compound & space group & theory & average distance from the Ta site to its 6 nearest neighbors [Å] \\
\hline
Li5TaO5 & C2/m, #12 & PBE & 2.003 \\
HfTaN2 & C2, #5 & r2SCAN & 2.257 \\
Ta2TiRuO8 & P2/m, #10 & PBE & 2.020 \\
Li2Mn3TaO8 & C2/m, #12 & PBE & 2.011 \\